crystal & symmetry & functional & result \\
\hline
Ge2O3(SO4) & P1, triclinic & r2SCAN+U & total magnetic moment per atom 0.00 μ_B/atom \\
AgAl3Te5 & P1, triclinic & DFT-HSE06 & computed band-gap energy 2.45 eV \\